r2SCAN+rVV10 run on FrHgPuSe3 [#63] finished: net magnetic moment μ = 0.83 Bohr magnetons per atom
r2SCAN+rVV10 run on KPuSiSe4 [#2] finished: net magnetic moment μ = 0.71 Bohr magnetons per atom
DFT (r2SCAN) run on La3ZnIn3 [#12] finished: net magnetic moment μ = 0.06 Bohr magnetons per atom
r2SCAN+U run on CuMnFeO4 [#91] finished: net magnetic moment μ = 0.29 Bohr magnetons per atom
DFT (r2SCAN) run on BaMnPdAs2 [#119] finished: net magnetic moment μ = 0.00 Bohr magnetons per atom
DFT (r2SCAN) run on AgReCl6 [#148] finished: net magnetic moment μ = 0.25 Bohr magnetons per atom
DFT (r2SCAN) run on CsRb2MnH6 [#225] finished: net magnetic moment μ = 0.20 Bohr magnetons per atom
r2SCAN+U+rVV10 run on TlMnSbI6 [#149] finished: net magnetic moment μ = 0.00 Bohr magnetons per atom
r2SCAN+U run on Rb2Sr2NpO6 [#12] finished: net magnetic moment μ = 0.09 Bohr magnetons per atom
DFT (r2SCAN) run on Ti4FeSi [P4/mcc] finished: net magnetic moment μ = 0.00 Bohr magnetons per atom
DFT (r2SCAN) run on ZrMnCuSi2 [#119] finished: net magnetic moment μ = 0.00 Bohr magnetons per atom
DFT (r2SCAN) run on CePdIn [#189] finished: net magnetic moment μ = 0.00 Bohr magnetons per atom
DFT (r2SCAN) run on Nb2Co2Ni [#71] finished: net magnetic moment μ = 0.00 Bohr magnetons per atom
DFT (r2SCAN) run on Ti3NiAl2C [Fd-3m] finished: net magnetic moment μ = 0.00 Bohr magnetons per atom
r2SCAN+rVV10 run on K2NaRuCl6 [#12] finished: net magnetic moment μ = 0.10 Bohr magnetons per atom
DFT (r2SCAN) run on Gd2MgTiO6 [#14] finished: net magnetic moment μ = 0.00 Bohr magnetons per atom
DFT (r2SCAN) run on ordered Hf0.5Zr0.5Nb2 [#216] finished: net magnetic moment μ = 0.14 Bohr magnetons per atom
DFT (r2SCAN) run on CrO(SeO4) [P-1] finished: net magnetic moment μ = 0.00 Bohr magnetons per atom
DFT (r2SCAN) run on Li2AgHgF6 [P1] finished: net magnetic moment μ = 0.00 Bohr magnetons per atom
DFT (r2SCAN) run on MgGeIrO6 [P-31c] finished: net magnetic moment μ = 0.00 Bohr magnetons per atom
DFT (r2SCAN) run on La2UZrN4 [#10] finished: net magnetic moment μ = 0.00 Bohr magnetons per atom
r2SCAN+U run on CoSnTeO6 [#163] finished: net magnetic moment μ = 0.00 Bohr magnetons per atom
DFT (r2SCAN) run on Fe5Al [#65] finished: net magnetic moment μ = 2.14 Bohr magnetons per atom
DFT (r2SCAN) run on Eu3Al2P4 [#15] finished: net magnetic moment μ = 2.33 Bohr magnetons per atom
DFT (r2SCAN) run on NiRhIO6 [#163] finished: net magnetic moment μ = 0.00 Bohr magnetons per atom
DFT (r2SCAN) run on CrNiRu3 [#11] finished: net magnetic moment μ = 0.12 Bohr magnetons per atom
r2SCAN+rVV10 run on Y6RhTe5 [#12] finished: net magnetic moment μ = 0.08 Bohr magnetons per atom
DFT (r2SCAN) run on CoZn3 [#139] finished: net magnetic moment μ = 0.00 Bohr magnetons per atom
DFT (r2SCAN) run on NbFeSn [#216] finished: net magnetic moment μ = 0.33 Bohr magnetons per atom
DFT (r2SCAN) run on Cs3EuF7 [#8] finished: net magnetic moment μ = 0.45 Bohr magnetons per atom
DFT (r2SCAN) run on ScCoGe [#129] finished: net magnetic moment μ = 0.00 Bohr magnetons per atom
r2SCAN+U run on BaMoF5 [C2/c] finished: net magnetic moment μ = 0.00 Bohr magnetons per atom